Relaxed structures from a DFT study of an Al vacancy near the interface of pseudomorphic Al0.25Ga0.75N on GaN(0001)

They can include metastable forms and reference structures, such as a clean host or a free molecule. Learned potentials proposed many of the starting structures, and made any amorphous part.

A periodic cell (Al39Ga280N320, charge +3), relaxed in HSE06:
639
Lattice="12.7344 11.0283 0 -12.7344 11.0283 0 0 0 25.7721" pbc="T T T"
N 0.003 1.843 0.712
N -4.776 4.598 0.712
N -1.588 4.597 0.711
N 1.593 4.596 0.712
N 4.781 4.595 0.707
N -6.366 7.358 0.669
N -3.183 7.359 0.713
N 0.001 7.355 0.668
N 3.185 7.356 0.713
N 6.369 7.353 0.668
N -11.138 10.112 0.713
N -7.959 10.117 0.708
N -4.773 10.116 0.709
N -1.593 10.112 0.715
N 1.594 10.111 0.714
N 4.774 10.11 0.714
N 7.962 10.11 0.715
N 11.142 10.11 0.714
N -9.546 12.869 0.662
N -6.366 12.875 0.706
N -3.185 12.87 0.664
N 0 12.871 0.717
N 3.184 12.869 0.67
N 6.368 12.871 0.713
N 9.552 12.869 0.668
N -4.779 15.623 0.708
N -1.591 15.624 0.715
N 1.591 15.627 0.716
N 4.778 15.627 0.713
N -3.184 18.384 0.714
N 0.002 18.384 0.671
N 3.186 18.388 0.713
Ga -3.183 3.673 1.338
Ga 3.186 3.673 1.339
Ga -4.78 6.438 1.339
Ga -1.587 6.438 1.339
Ga 1.587 6.439 1.341
Ga 4.782 6.439 1.34
Ga -6.366 9.189 1.339
Ga 0.001 9.187 1.341
Ga 6.368 9.188 1.341
Ga -11.136 11.953 1.339
Ga -7.962 11.955 1.342
Ga -4.77 11.955 1.342
Ga -1.597 11.954 1.341
Ga 1.598 11.953 1.342
Ga 4.772 11.953 1.34
Ga 7.965 11.953 1.34
Ga 11.138 11.953 1.34
Ga -3.183 14.701 1.342
Ga 3.185 14.702 1.341
Ga -4.779 17.467 1.342
Ga -1.586 17.468 1.342
Ga 1.589 17.468 1.342
Ga 4.782 17.467 1.34
Ga 0.001 20.216 1.342
Ga 0 3.678 1.352
Ga -9.549 9.195 1.353
Ga -3.184 9.194 1.353
Ga 3.185 9.194 1.354
Ga 9.551 9.193 1.354
Ga -6.366 14.708 1.357
Ga 0.002 14.708 1.355
Ga 6.368 14.707 1.352
N -3.185 3.674 3.292
N -0.001 3.677 3.3
N 3.184 3.675 3.294
N -4.778 6.436 3.293
N -1.591 6.435 3.293
N 1.589 6.435 3.293
N 4.777 6.433 3.294
N -9.55 9.193 3.303
N -6.368 9.191 3.295
N -3.186 9.193 3.303
N -0.001 9.189 3.294
N 3.183 9.191 3.302
N 6.367 9.188 3.294
N 9.55 9.19 3.303
N -11.14 11.95 3.294
N 1.592 11.949 3.296
N 4.773 11.948 3.294
N 7.96 11.948 3.294
N 11.14 11.948 3.294
N -7.96 11.951 3.296
N -4.776 11.951 3.297
N -1.597 11.951 3.296
N -6.368 14.705 3.305
N -3.186 14.703 3.297
N -0.002 14.706 3.304
N 3.182 14.703 3.295
N 6.366 14.705 3.301
N -4.778 17.461 3.296
N -1.591 17.463 3.296
N 1.589 17.464 3.296
N 4.776 17.464 3.294
N -0.001 20.217 3.296
Ga -0.002 1.838 3.929
Ga -4.776 4.596 3.929
Ga -1.595 4.596 3.929
Ga 1.591 4.596 3.929
Ga 4.774 4.597 3.934
Ga -6.368 7.352 3.932
Ga -3.185 7.351 3.929
Ga -0.002 7.353 3.933
Ga 3.183 7.352 3.93
Ga 6.366 7.353 3.935
Ga -11.145 10.11 3.93
Ga -7.959 10.111 3.933
Ga -4.777 10.112 3.933
Ga -1.592 10.111 3.931
Ga 1.59 10.11 3.931
Ga 4.776 10.11 3.932
Ga 7.957 10.11 3.932
Ga 11.142 10.11 3.932
Ga -9.552 12.867 3.935
Ga -6.368 12.867 3.937
Ga -3.185 12.867 3.938
Ga -0.001 12.866 3.932
Ga 3.183 12.867 3.934
Ga 6.366 12.865 3.93
Ga 9.549 12.866 3.933
Ga -4.776 15.625 3.936
Ga -1.593 15.625 3.933
Ga 1.592 15.625 3.932
Ga 4.774 15.624 3.93
Ga -3.184 18.38 3.934
Ga -0.001 18.381 3.936
Ga 3.183 18.38 3.93
N -0.004 1.836 5.886
N -4.778 4.594 5.886
N -1.596 4.594 5.885
N 1.588 4.594 5.885
N 4.774 4.594 5.893
N -6.37 7.351 5.888
N -3.186 7.351 5.886
N -0.003 7.351 5.888
N 3.181 7.351 5.886
N 6.365 7.351 5.89
N -11.147 10.107 5.887
N -7.962 10.11 5.893
N -4.778 10.111 5.894
N -1.594 10.109 5.888
N 1.589 10.108 5.887
N 4.774 10.107 5.888
N 7.956 10.106 5.889
N 11.138 10.107 5.889
N -9.553 12.864 5.893
N -6.37 12.865 5.898
N -3.188 12.865 5.897
N -0.003 12.865 5.89
N 3.182 12.865 5.889
N 6.365 12.864 5.886
N 9.547 12.864 5.888
N -4.779 15.622 5.896
N -1.596 15.623 5.891
N 1.589 15.622 5.889
N 4.772 15.622 5.887
N -3.187 18.377 5.891
N -0.005 18.378 5.892
N 3.18 18.378 5.888
Ga -3.187 3.674 6.518
Ga -0.005 3.674 6.517
Ga 3.178 3.677 6.517
Ga -4.777 6.43 6.518
Ga -1.594 6.431 6.518
Ga 1.589 6.433 6.518
Ga 4.772 6.436 6.521
Ga -9.557 9.187 6.517
Ga -6.37 9.187 6.517
Ga -3.184 9.187 6.518
Ga -0.001 9.189 6.519
Ga 3.182 9.19 6.52
Ga 6.364 9.189 6.524
Ga 9.546 9.188 6.524
Ga -11.15 11.944 6.517
Ga -7.962 11.946 6.525
Ga -4.778 11.946 6.528
Ga -1.592 11.945 6.521
Ga 1.59 11.946 6.52
Ga 4.774 11.945 6.52
Ga 7.955 11.944 6.52
Ga 11.138 11.944 6.519
Ga -6.371 14.704 6.527
Ga -3.185 14.705 6.523
Ga -0.003 14.703 6.523
Ga 3.181 14.702 6.52
Ga 6.364 14.701 6.519
Ga -4.778 17.462 6.524
Ga -1.597 17.46 6.526
Ga 1.588 17.459 6.521
Ga 4.772 17.458 6.518
Ga -0.006 20.216 6.521
N -3.189 3.671 8.476
N -0.007 3.672 8.477
N 3.175 3.675 8.476
N -4.779 6.429 8.477
N -1.595 6.429 8.476
N 1.588 6.431 8.475
N 4.772 6.434 8.48
N -9.559 9.184 8.48
N -6.371 9.184 8.48
N -3.185 9.186 8.481
N -0.003 9.188 8.478
N 3.18 9.188 8.479
N 6.363 9.184 8.483
N 9.544 9.183 8.486
N -11.152 11.941 8.476
N -7.963 11.944 8.495
N -4.781 11.946 8.501
N -1.594 11.944 8.483
N 1.588 11.945 8.478
N 4.772 11.942 8.478
N 7.954 11.941 8.478
N 11.135 11.941 8.478
N -6.372 14.7 8.499
N -3.188 14.703 8.486
N -0.007 14.702 8.486
N 3.179 14.701 8.478
N 6.363 14.7 8.479
N -4.78 17.458 8.484
N -1.6 17.457 8.488
N 1.585 17.457 8.48
N 4.77 17.457 8.477
N -0.008 20.214 8.48
Ga -0.012 1.833 9.106
Ga -4.779 4.589 9.107
Ga -1.6 4.591 9.106
Ga 1.581 4.596 9.105
Ga 4.759 4.601 9.102
Ga -6.371 7.341 9.103
Ga -3.186 7.343 9.106
Ga -0.004 7.349 9.105
Ga 6.364 7.35 9.117
Ga 3.177 7.351 9.109
Ga -11.154 10.104 9.106
Ga -7.966 10.095 9.097
Ga -4.778 10.096 9.1
Ga -1.591 10.105 9.107
Ga 1.589 10.107 9.108
Ga 4.773 10.106 9.112
Ga 7.952 10.106 9.114
Ga 11.135 10.105 9.112
Ga -9.569 12.867 9.094
Ga -6.374 12.864 9.115
Ga -3.178 12.868 9.104
Ga 0.001 12.862 9.109
Ga 3.182 12.862 9.106
Ga 6.363 12.86 9.109
Ga 9.543 12.862 9.106
Ga -4.774 15.627 9.109
Ga -1.596 15.622 9.118
Ga 1.59 15.619 9.109
Ga 4.771 15.617 9.107
Ga -3.192 18.376 9.121
Ga -0.006 18.376 9.109
Ga 3.177 18.371 9.107
N -0.015 1.829 11.068
N -4.78 4.59 11.068
N -1.604 4.59 11.066
N 1.581 4.594 11.064
N 4.752 4.602 11.065
N -6.372 7.344 11.064
N -3.188 7.341 11.069
N -0.006 7.348 11.063
N 3.174 7.348 11.068
N 6.368 7.341 11.08
N -11.155 10.103 11.07
N -7.967 10.09 11.069
N -4.78 10.094 11.072
N -1.593 10.106 11.072
N 1.585 10.108 11.069
N 4.775 10.103 11.073
N 7.95 10.102 11.076
N 11.134 10.101 11.075
N -9.574 12.863 11.058
N -6.376 12.86 11.131
N -3.177 12.87 11.078
N 0 12.86 11.073
N 3.182 12.861 11.064
N 6.363 12.857 11.069
N 9.541 12.86 11.063
N -4.775 15.623 11.081
N -1.605 15.618 11.087
N 1.589 15.618 11.071
N 4.769 15.619 11.068
N -3.197 18.366 11.09
N -0.009 18.373 11.069
N 3.176 18.367 11.07
Ga -8.014 11.92 11.639
Ga -4.741 11.922 11.648
Ga -3.192 3.666 11.7
Ga -0.012 3.672 11.687
Ga 3.162 3.677 11.698
Ga -4.781 6.422 11.699
Ga -1.592 6.425 11.698
Ga 1.583 6.431 11.703
Ga 4.763 6.443 11.711
Ga -9.571 9.172 11.684
Ga -6.373 9.17 11.691
Ga -3.176 9.173 11.685
Ga 0.002 9.181 11.7
Ga 3.179 9.188 11.692
Ga 6.362 9.182 11.711
Ga 9.54 9.184 11.7
Ga -11.167 11.94 11.695
Ga -1.58 11.939 11.7
Ga 1.598 11.943 11.7
Ga 4.772 11.942 11.703
Ga 7.953 11.942 11.704
Ga 11.125 11.941 11.7
Ga -3.191 14.706 11.719
Ga -0.001 14.699 11.691
Ga 3.181 14.695 11.7
Ga 6.362 14.696 11.689
Ga -6.387 14.753 11.652
Ga -4.785 17.455 11.732
Ga -1.596 17.46 11.71
Ga 1.581 17.453 11.7
Ga 4.771 17.451 11.699
Ga -0.013 20.208 11.702
N 3.159 3.628 13.65
N -0.016 3.668 13.638
N -9.562 9.181 13.644
N -3.185 9.185 13.645
N 3.179 9.19 13.643
N -0.008 14.701 13.647
N 6.362 14.698 13.641
N -3.194 3.633 13.664
N -4.811 6.445 13.665
N -1.566 6.444 13.664
N 1.555 6.445 13.667
N 4.797 6.453 13.661
N 6.364 9.139 13.678
N -6.372 9.151 13.669
N -0.002 9.151 13.667
N 9.537 9.167 13.656
N -8.017 11.945 13.671
N -11.129 11.953 13.664
N -4.743 11.955 13.686
N -1.621 11.959 13.671
N 1.622 11.963 13.666
N 4.744 11.958 13.667
N 7.981 11.953 13.669
N 11.097 11.951 13.666
N -6.401 14.714 13.652
N -3.21 14.667 13.713
N 3.18 14.666 13.665
N -4.82 17.424 13.73
N -1.572 17.473 13.679
N 1.553 17.473 13.667
N 4.801 17.475 13.666
N -0.01 20.175 13.67
Ga -6.387 12.863 13.832
Al -9.588 12.876 14.242
Ga -0.025 1.836 14.266
Ga -4.784 4.584 14.276
Ga -1.604 4.586 14.275
Ga 1.57 4.591 14.281
Ga 4.72 4.609 14.337
Al -6.371 7.335 14.263
Ga -3.185 7.335 14.27
Al -0.004 7.345 14.263
Al 6.349 7.34 14.282
Ga 3.175 7.355 14.286
Ga -11.159 10.1 14.273
Ga -7.973 10.077 14.253
Ga -4.775 10.078 14.256
Ga -1.586 10.097 14.272
Ga 1.594 10.107 14.278
Ga 4.77 10.103 14.28
Ga 7.95 10.101 14.286
Ga 11.127 10.097 14.279
Al -3.164 12.863 14.257
Ga 0.013 12.866 14.271
Al 3.187 12.862 14.264
Ga 6.363 12.861 14.28
Al 9.538 12.858 14.265
Ga -4.825 15.57 14.325
Ga -1.587 15.625 14.276
Ga 1.593 15.618 14.275
Ga 4.775 15.613 14.277
Ga -3.196 18.365 14.296
Al -0.006 18.375 14.268
Ga 3.176 18.364 14.271
N -9.594 12.878 16.148
N -0.035 1.869 16.23
N -4.815 4.575 16.236
N -1.587 4.571 16.235
N 1.506 4.572 16.239
N 4.654 4.654 16.204
N 6.357 7.338 16.185
N -6.369 7.358 16.164
N -3.188 7.367 16.231
N -0.012 7.35 16.162
N 3.155 7.423 16.243
N -11.116 10.091 16.24
N -7.991 10.075 16.227
N -4.742 10.075 16.229
N -1.621 10.085 16.24
N 1.614 10.105 16.239
N 4.743 10.094 16.241
N 7.982 10.081 16.247
N 11.102 10.077 16.24
N -3.131 12.864 16.164
N 0.024 12.912 16.235
N 3.193 12.87 16.162
N 6.367 12.899 16.239
N 9.537 12.86 16.163
N -1.544 15.612 16.242
N 1.573 15.608 16.235
N 4.809 15.606 16.236
N -0.003 18.377 16.168
N 3.182 18.399 16.233
N -3.207 18.377 16.261
N -4.861 15.486 16.43
Ga -3.2 3.661 16.841
Al -0.034 3.674 16.832
Ga 3.173 3.72 16.812
Ga -4.785 6.422 16.843
Ga -1.583 6.42 16.839
Ga 1.579 6.436 16.825
Ga 4.745 6.417 16.809
Al -9.588 9.141 16.836
Al -3.145 9.133 16.838
Ga 0.016 9.169 16.842
Al 3.177 9.207 16.835
Ga 6.355 9.186 16.848
Al 9.539 9.184 16.843
Ga -11.219 11.948 16.84
Ga 7.957 11.946 16.845
Ga 11.105 11.941 16.841
Ga 1.625 11.955 16.844
Ga 4.774 11.953 16.843
Al 0.036 14.709 16.843
Ga 3.195 14.695 16.843
Al 6.366 14.699 16.839
Ga 1.582 17.457 16.845
Ga 4.783 17.453 16.843
Ga -0.014 20.205 16.845
Ga -6.367 9.158 16.859
Ga -8.322 11.779 16.929
Ga -4.419 11.77 16.949
Ga -1.498 11.921 16.852
Ga -3.047 14.655 16.905
Ga -4.821 17.506 16.909
Ga -1.58 17.475 16.859
N -5.681 14.547 17.054
N -5.871 14.608 18.297
N -0.019 3.67 18.728
N -9.54 9.205 18.723
N -3.174 9.186 18.725
N 3.183 9.215 18.731
N 9.558 9.205 18.734
N 0.031 14.709 18.732
N 6.369 14.708 18.731
N -3.19 3.638 18.799
N 3.166 3.643 18.792
N -1.558 6.449 18.798
N -4.806 6.454 18.799
N 1.56 6.456 18.796
N 4.81 6.483 18.796
N -6.36 9.158 18.802
N 0.006 9.154 18.799
N 6.366 9.161 18.807
N -4.692 11.941 18.798
N -11.102 11.975 18.792
N -7.981 11.992 18.767
N -1.602 11.963 18.799
N 1.634 11.974 18.801
N 4.748 11.973 18.801
N 7.991 11.968 18.802
N 11.11 11.969 18.799
N -3.096 14.666 18.827
N 3.196 14.672 18.8
N -4.79 17.531 18.838
N -1.546 17.491 18.811
N 1.569 17.488 18.801
N 4.812 17.486 18.798
N 0.007 20.19 18.801
Ga -6.327 12.83 19.323
Ga -0.013 1.848 19.414
Ga -4.784 4.588 19.411
Ga -1.603 4.59 19.411
Ga 1.521 4.606 19.407
Al -6.363 7.338 19.412
Ga -3.178 7.344 19.413
Al -0.004 7.355 19.406
Ga 3.15 7.414 19.407
Al 6.367 7.383 19.432
Ga -11.137 10.11 19.413
Ga -7.957 10.072 19.432
Ga -4.75 10.051 19.442
Ga -1.582 10.096 19.418
Ga 1.598 10.12 19.414
Ga 4.772 10.122 19.414
Ga 7.967 10.116 19.413
Ga 11.141 10.117 19.414
Al -9.575 12.892 19.426
Al -3.12 12.874 19.448
Ga 0.029 12.883 19.421
Al 3.195 12.873 19.411
Ga 6.37 12.879 19.411
Al 9.547 12.868 19.409
Ga -1.507 15.645 19.439
Ga 1.614 15.627 19.417
Ga 4.791 15.62 19.412
Ga -4.619 15.721 19.417
Ga -3.147 18.433 19.433
Al 0.017 18.394 19.415
Ga 3.191 18.386 19.414
Ga 4.5 4.772 19.48
N 4.809 4.586 21.337
N -6.363 7.362 21.295
N 0.001 7.356 21.293
N 6.37 7.362 21.308
N -9.545 12.873 21.291
N -6.356 12.938 21.26
N -3.171 12.872 21.307
N 3.188 12.873 21.297
N 9.555 12.871 21.296
N -4.8 15.611 21.326
N 0.009 18.389 21.299
N 0.005 1.879 21.364
N -4.805 4.583 21.365
N -1.559 4.581 21.364
N 1.561 4.581 21.359
N -3.182 7.397 21.364
N 3.184 7.396 21.361
N -11.103 10.098 21.361
N -7.982 10.108 21.36
N -4.74 10.099 21.37
N -1.621 10.095 21.366
N 1.625 10.097 21.366
N 4.745 10.097 21.368
N 7.996 10.095 21.367
N 11.116 10.096 21.366
N 0.006 12.911 21.37
N 6.371 12.909 21.366
N -1.545 15.615 21.379
N 1.568 15.613 21.368
N 4.813 15.613 21.365
N -3.172 18.425 21.377
N 3.192 18.43 21.363
Al -6.355 14.718 21.946
Ga -3.184 3.67 21.977
Al -0.006 3.679 21.978
Ga 3.164 3.662 21.991
Ga -4.78 6.439 21.978
Ga -1.583 6.44 21.977
Ga 1.581 6.446 21.979
Ga 4.788 6.477 21.995
Al -9.55 9.197 21.98
Ga -6.362 9.179 21.987
Al -3.173 9.191 21.985
Ga 0.006 9.183 21.979
Al 3.185 9.203 21.979
Ga 6.371 9.202 21.984
Al 9.556 9.204 21.985
Ga -1.58 11.95 21.989
Ga -11.14 11.951 21.98
Ga -7.958 11.968 21.959
Ga -4.759 11.963 21.965
Ga 1.61 11.958 21.981
Ga 4.772 11.961 21.978
Ga 7.969 11.959 21.977
Ga 11.134 11.957 21.978
Ga -3.163 14.703 21.985
Al 0.017 14.71 21.989
Ga 3.192 14.701 21.98
Al 6.371 14.709 21.977
Ga -4.776 17.488 21.982
Ga -1.569 17.48 21.991
Ga 1.593 17.473 21.98
Ga 4.788 17.469 21.978
Ga 0.004 20.217 21.98
N -6.364 14.71 23.83
N -3.182 3.641 23.927
N 3.189 3.643 23.924
N 0.004 3.68 23.864
N -4.808 6.459 23.927
N -1.556 6.458 23.927
N 1.56 6.457 23.926
N 4.811 6.455 23.929
N -9.544 9.2 23.864
N -6.365 9.158 23.928
N -3.182 9.198 23.868
N 0.002 9.155 23.928
N 3.186 9.193 23.866
N 6.37 9.155 23.931
N 9.554 9.195 23.87
N -11.102 11.973 23.925
N -7.98 11.981 23.904
N -4.746 11.979 23.908
N -1.623 11.972 23.932
N 1.628 11.971 23.93
N 4.743 11.971 23.929
N 7.996 11.971 23.928
N 11.112 11.972 23.928
N -3.183 14.673 23.924
N 0.005 14.709 23.873
N 3.187 14.67 23.93
N 6.37 14.709 23.866
N -4.807 17.482 23.924
N -1.552 17.487 23.935
N 1.563 17.488 23.93
N 4.813 17.488 23.928
N 0.005 20.185 23.929
Ga 0.001 1.848 24.538
Ga -4.778 4.596 24.536
Ga -1.588 4.597 24.536
Ga 1.584 4.599 24.54
Ga 4.786 4.596 24.536
Al -6.365 7.355 24.547
Ga -3.182 7.361 24.538
Al 0 7.356 24.546
Ga 3.181 7.364 24.541
Al 6.372 7.36 24.548
Ga -11.135 10.111 24.539
Ga -7.959 10.115 24.534
Ga -4.768 10.114 24.536
Ga -1.593 10.11 24.542
Ga 1.599 10.111 24.538
Ga 4.773 10.113 24.539
Ga 7.967 10.114 24.54
Ga 11.142 10.112 24.539
Al -9.546 12.869 24.542
Ga -6.363 12.883 24.535
Al -3.181 12.872 24.542
Ga 0.006 12.876 24.543
Al 3.187 12.871 24.547
Ga 6.37 12.876 24.536
Al 9.552 12.871 24.545
Ga -4.778 15.626 24.535
Ga -1.58 15.627 24.542
Ga 1.594 15.627 24.541
Ga 4.784 15.625 24.537
Ga -3.178 18.393 24.541
Al 0.007 18.387 24.549
Ga 3.189 18.392 24.538
